Calculated properties

formula  symmetry  case  method  remark  result
Mn substituting for Sc at the Σ5 (310)[001] symmetric tilt grain boundary in L1_2-Al3Sc  -  areal solute density 1/1.06 nm⁻²  r2SCAN meta-GGA  not checked against measurements  free-surface minus interface segregation energy per solute atom (Rice-Wang, negative = embrittling), with the solute at its as-cleaved surface site 0.18 eV; change in work of separation per area, solute retained at the site exposed by cleavage 0.03 J m-2; ΔE_seg,surf vs substitutional site in bulk Al3Sc, as-cleaved solute position, negative if bound -0.21 eV
N vacancy near the interface of Si3N4 on the polar faces of Al0.25Ga0.75N  -  1.4 Å deep in a-Si3N4 on N-face Al0.25Ga0.75N (000-1), interface 2, 3 Si neighbours  TASK  one site in one model; not converged with the cell's size; the same calculation in HSE06 missed its lab check  defect effective U parameter centered on charge state 0 -1.21 eV
isolated neutral Al–Ar diatomic system  -  energies in the center-of-mass system, collision at zero impact parameter, lowest state found  scalar-relativistic MP2  not checked against measurements  apsis of the collision at 1000 eV 0.4201 Å
amorphous In-Ga-Zn-O (In:Ga:Zn = 4:1:1)  -  In atom (bonded to 6 O; to 5 O without the defect; 3.49 Å from the defect) at interstitial H (charge -1; as a hydroxyl; nearest metals Zn at 2.3 Å, In at 2.5 Å, In at 2.6 Å, In at 2.6 Å and In at 2.8 Å)  LAK on r2SCAN geometries  such values missed their lab check, which had only other elements; a learned potential made the glass; it may ionize in a larger cell; metals trap two of the electrons, and in HSE06 such forms are almost never as stable as charge +1  ¹¹⁵In NQCC (C_Q) 270 MHz
gas-phase reaction MoOCl4 + Si(NH2)(OSiH3)3 → Mo(OSi(OSiH3)3)(NH2)Cl4  -  second reactant: a molecular model of an amino group on oxide; surface modeled: silicon oxynitride  transition-state theory with Eckart tunneling on r2SCAN-D4//ωB97X-D3(BJ) (ωB97X-V for some structures)  not checked against measurements  log10 rate constant (cm3 molecule-1 s-1, 100 °C, high-P limit) -27.1; log10 rate constant (cm3 molecule-1 s-1, 200 °C, high-P limit) -25.1; log10 rate constant (cm3 molecule-1 s-1, 300 °C, high-P limit) -23.8; log10 rate constant (cm3 molecule-1 s-1, 400 °C, high-P limit) -22.8
O vacancy with added H near the amorphous SiO2/amorphous InGaZnO4 interface (model 2)  -  within non-crystalline InGaZnO4, 3.2 Å from interface no. 1  r2SCAN meta-GGA  one site in one model; the passivant doesn't stay bonded at the defect; includes a wider rearrangement of the stack; an unsure charge correction; not checked against measurements  EB, positive when bound, relative to interstitial H 5.0 Å deep in amorphous InGaZnO4, EF = E_CBM of amorphous InGaZnO4 1.46 eV
gas-phase reaction SiF3Br → SiF2Br + F  -  -  a collision-limit estimate on ωB97M(2)//PBE0-D3(BJ)  not checked against measurements  log₁₀ of the upper-bound high-pressure-limit rate coefficient in s⁻¹ at 200 °C -54.7; log₁₀ of the upper-bound high-pressure-limit rate coefficient in s⁻¹ at 300 °C -42.0; log₁₀ of the upper-bound high-pressure-limit rate coefficient in s⁻¹ at 400 °C -33.1
gas-phase DI process e⁻ + MnI(CO) → 2e⁻ + MnI⁺ + CO  -  -  PBE0-D3(BJ)//ωB97X-D3(BJ)  not checked against measurements  reaction threshold energy from thermochemistry at 0 K 8.32 eV
Pca2_1 Hf0.5Zr0.5O2 (011) slab in vacuum (8 cation layers)  -  spontaneous polarization along c, Hf/Zr/Hf/Zr plane sequence, top and bottom surfaces each with 2 H2O added per 37 Å²  r2SCAN+rVV10  not checked against measurements; includes the effect of the field from its faces' net charge; it may have no barrier to the lower form; only metastable  slab energy in excess of the bulk crystal and free H2O at 0 K, divided by the total area of both surfaces 0.517 J m-2; relative energy (references: bulk monoclinic P21/c and free H2O, 0 K) 190.0 meV per cation; relative energy (vs. this slab's lowest-energy structure found) 12 meV per cation
Rh (fcc) Σ=3 symmetric tilt GB, GB plane (112), rotation axis [1-10]  -  -  RPBE  not checked against measurements  W_sep (work of separation) 3.35 J m-2
In3AlAs4  P-43m  Sb on As's site, an ordered alloy  HSE06 hybrid DFT  -  only stable charge state 0.00 e
gas-phase dissociative ionization e⁻ + MoPhF5 → MoPhF4 + F⁺ + 2 e⁻  -  -  B2GP-PLYP-D3(BJ)//ωB97X-D3(BJ)  not checked against measurements  reaction threshold energy from thermochemistry at 0 K 20.40 eV
an isolated pair of neutral Tc and Cs atoms  -  lowest electronic state found, relative to the separate atoms  scalar-relativistic r2SCAN  not checked against measurements  energy relative to the separated atoms at R = 0.8 Å 657.6 eV; energy relative to the separated atoms at R = 0.9 Å 418.6 eV; energy relative to the separated atoms at R = 1 Å 272.9 eV
SF6 on the clean Ta-terminated (0001) surface of θ-TaN  -  non-dissociative adsorption, θ = 1.12 nm⁻²  r2SCAN+rVV10  this method missed its lab check; the surface is metastable, as it has a lower form; at best metastable, as a reacted form is lower in r2SCAN+rVV10  E_ads (negative for stable adsorption) -0.25 eV
Pt_W point defect in suspended monolayer 2H-WSe2  -  -  HSE06 hybrid DFT  a hybrid suits the metal reservoir poorly; not checked against measurements  formation energy of the uncharged defect relative to face-centred cubic platinum and body-centred cubic tungsten 3.58 eV
dissociative electron capture by gaseous CrO2(OH) to give CrO(OH) + O⁻  -  -  B2GP-PLYP-D3(BJ)//ωB97X-D3(BJ)  not checked against measurements; spin-contaminated  reaction threshold energy from thermochemistry at 0 K 2.35 eV